1. RhSn in Pm-3m: BEEF-vdW DOS within ~0.2 eV of EF 0.924 states/eV per atom, average band velocity magnitude at EF 4.071 10⁵ m/s, energy relative to the P213 phase 123.0 meV/atom